Simulation summary

With B2GP-PLYP-D3(BJ)//ωB97X-D3(BJ), we obtain for fragmentation of a free LiH molecule into Li⁺ + H⁻ by inelastic electron scattering (remark: not checked against measurements) a thermochemical onset at 0 K of 7.21 eV.
Calculations on the gas-phase dissociative electron attachment e⁻ + Si(O)MeF → Si(O)Me⁻ + F with B2GP-PLYP-D3(BJ)//ωB97X-D3(BJ) (remark: not checked against measurements) yield a thermochemical onset at 0 K of 4.57 eV.
With B2GP-PLYP-D3(BJ)//ωB97X-D3(BJ), we obtain for the gas-phase dissociative electron attachment e⁻ + GeF(NH2)3 → GeF(NH2)2 + NH2⁻ (remark: not checked against measurements) a thermochemical onset at 0 K of 3.15 eV.
Calculations on electron-impact dissociative attachment of SiOBr gas forming SiBr and O⁻ with CCSD(T)//ωB97X-D3(BJ) (remark: not checked against measurements) yield a thermochemical onset at 0 K of 4.18 eV.
Calculations on the gas-phase ion-pair formation e⁻ + tBuBr → tBu⁺ + Br⁻ + e⁻ (parent molecule: tert-butyl bromide) with r2SCAN-D4//ωB97X-D3(BJ) (remark: not checked against measurements) yield a thermochemical onset at 0 K of 6.22 eV.
Calculations on the gas-phase dissociative ionization e⁻ + Mo(CO)3(PF3) → Mo(CO)3 + PF3⁺ + 2 e⁻ with PBE0-D3(BJ)//ωB97X-D3(BJ) (remark: not checked against measurements) yield a thermochemical onset at 0 K of 12.68 eV.
Calculations on the gas-phase dissociative ionization e⁻ + AlCl(NEt2) → Al(NEt2) + Cl⁺ + 2 e⁻ with r2SCAN-D4//ωB97X-D3(BJ) (remark: not checked against measurements) yield a thermochemical onset at 0 K of 16.67 eV.
With B2GP-PLYP-D3(BJ)//ωB97X-D3(BJ), we obtain for the gas-phase dissociative electron attachment e⁻ + Mo(NtBu)Me → MoMe⁻ + NtBu (remark: not checked against measurements; spin-contaminated) a thermochemical onset at 0 K of 4.00 eV.
Calculations on the gas-phase dissociative ionization e⁻ + SiF3Br → SiF3 + Br⁺ + 2 e⁻ with PBE0-D3(BJ)//ωB97X-D3(BJ) (remark: not checked against measurements) yield a thermochemical onset at 0 K of 15.91 eV.
With B2GP-PLYP-D3(BJ)//ωB97X-D3(BJ), we obtain for the gas-phase dissociative ionization e⁻ + SiH2(NsBu2) → SiH2 + NsBu2⁺ (rearranged) + 2 e⁻ (remark: not checked against measurements) a thermochemical onset at 0 K of 7.45 eV.
Calculations on the gas-phase dissociative electron attachment e⁻ + PHMe2 → PMe2⁻ + H with PBE0-D3(BJ)//ωB97X-D3(BJ) (remark: not checked against measurements) yield a thermochemical onset at 0 K of 2.76 eV.
Calculations on the gas-phase dissociative electron attachment e⁻ + WO2(NEtMe)2 → WO2(NEtMe) + NEtMe⁻ with ωB97M-V//ωB97X-D3(BJ) (remark: not checked against measurements) yield a thermochemical onset at 0 K of 3.22 eV.
With B2GP-PLYP-D3(BJ)//ωB97X-D3(BJ), we obtain for the dissociative attachment process e + SiCl3(NiPr2) → Cl + SiCl2(NiPr2)⁻ in the gas phase (remark: not checked against measurements) a thermochemical onset at 0 K of 2.46 eV.
Calculations on the gas-phase dissociative ionization e⁻ + BCl(AsH3) → BCl⁺ + AsH3 + 2 e⁻ with B2GP-PLYP-D3(BJ)//ωB97X-D3(BJ) (remark: not checked against measurements; the neutral has a lower form) yield a thermochemical onset at 0 K of 9.79 eV.
Calculations on the gas-phase ion-pair formation e⁻ + ZrF3(NMe2) → ZrF2(NMe2)⁺ + F⁻ + e⁻ with B2GP-PLYP-D3(BJ)//ωB97X-D3(BJ) (remark: not checked against measurements) yield a thermochemical onset at 0 K of 9.94 eV.
With ωB97M-V//ωB97X-D3(BJ), we obtain for the dissociative attachment process e + AsF2Cl → Cl + AsF2⁻ in the gas phase (remark: not checked against measurements) a thermochemical onset at 0 K of 2.32 eV.
With B2GP-PLYP-D3(BJ)//ωB97X-D3(BJ), we obtain for the gas-phase dissociative electron attachment e⁻ + Ti(NMe2)2(OH) → Ti(NMe2)(OH) + NMe2⁻ (remark: not checked against measurements) a thermochemical onset at 0 K of 3.16 eV.
Calculations on the gas-phase ion-pair formation e⁻ + AuMe(CO) → AuMe⁻ + CO⁺ + e⁻ with PBE0-D3(BJ)//ωB97X-D3(BJ) (remark: not checked against measurements) yield a thermochemical onset at 0 K of 14.95 eV.
With PBE0-D3(BJ)//ωB97X-D3(BJ), we obtain for the gas-phase EI fragmentation CF3CHFCF3 + e⁻ → [CF3CHCF3]⁺ (rearrangement ion) + F + 2e⁻ (parent molecule: 1,1,1,2,3,3,3-heptafluoropropane) a thermochemical onset at 0 K of 13.84 eV.
Calculations on the dissociative attachment process e + TaOBr2 → O + TaBr2⁻ in the gas phase with ωB97M-V//ωB97X-D3(BJ) (remark: not checked against measurements; a ground state's spin is unsure) yield a thermochemical onset at 0 K of 6.17 eV.
With r2SCAN-D4//ωB97X-D3(BJ), we obtain for electron-impact dissociative attachment of AsClBr2 gas forming AsBr2 and Cl⁻ (remark: not checked against measurements) a thermochemical onset at 0 K of -0.46 eV.
Calculations on electron-impact dissociative attachment of SnI3 gas forming SnI2 and I⁻ with ωB97M-V//ωB97X-D3(BJ) (remark: not checked against measurements) yield a thermochemical onset at 0 K of -1.97 eV.
Calculations on the gas-phase dissociative ionization e⁻ + nPrSH → nPr + SH⁺ + 2 e⁻ (parent molecule: 1-propanethiol) with ωB97M-V//ωB97X-D3(BJ) (remark: not checked against measurements) yield a thermochemical onset at 0 K of 13.54 eV.
With r2SCAN-D4//ωB97X-D3(BJ), we obtain for the gas-phase ion-pair dissociation e⁻ + AlCl2(SH) → AlCl(SH)⁺ + Cl⁻ + e⁻ (remark: not checked against measurements) a thermochemical onset at 0 K of 8.93 eV.